Calculated properties

| Compound | System | Functional | Remark | Result |
|---|---|---|---|---|
| Ru(EtCp)2 adsorbed on Al-terminated RuAl(100) precovered with 2.5 CH3 per nm² | 1.61 nm² cell | RPBE//rev-vdW-DF2 | the same calculation in rev-vdW-DF2 missed its lab check on clean surfaces | adsorption energy (negative values indicate binding) 0.31 eV; E_ads − E_ads(clean surface), positive if weaker 0.02 eV |
| Ti(NMe2)4 adsorbed on bare hexagonal La2O3(0001) | non-dissociative adsorption, θ = 0.83 nm⁻² | HSE06-D3//r2SCAN+rVV10 | not checked against measurements | E_ads (negative for stable adsorption) -2.45 eV |
| WF₆ on clean monoclinic ZrO₂(001) | non-dissociative adsorption, θ = 0.93 nm⁻² | rev-vdW-DF2//r2SCAN+rVV10 | not checked against measurements; the surface is metastable, as it has a lower form; at best metastable, as a reacted form is lower in r2SCAN+rVV10; a bond of the surface opens | E_ads (negative for stable adsorption) -2.79 eV |
| atomic F adsorbed on Al-terminated NiAl(100) | - | r2SCAN+rVV10//rev-vdW-DF2 | the same calculation in rev-vdW-DF2 missed its lab check | adsorption energy (negative values indicate binding) -5.97 eV; formation energy ΔE_f with respect to gaseous HF and H₂ -2.29 eV |